0.50 ML O/W(110) in the (2×1) phase (3-fold hollow sites), bis(ethylcyclopentadienyl)ruthenium adsorbed on a full inhibitor layer of (dimethylamino)trimethylsilane (bound by SiMe3(NMe2) → SiC3H9* + C2H6N*; 1.2 per nm²), less one molecule per cell,, 1.70 nm² cell | rev-vdW-DF2//r2SCAN+rVV10 (remark: not checked against measurements) | adsorption energy of the intact molecule, negative when bound -1.01 eV
amorphous HfO2 with 6.7 OH per nm², reaction O-H* + Mo(NtBu)2(NMe2)2 → O-Mo(NtBu)(NHtBu)(NMe2)2* (Mo(NtBu)2(NMe2)2 = bis(tert-butylimido)bis(dimethylamido)molybdenum), 2.39 nm² cell | ωB97M-V//r2SCAN+rVV10 (remark: not checked against measurements; one patch of a glass that a learned potential made) | adsorbed-product state energy with respect to the isolated reactants -2.10 eV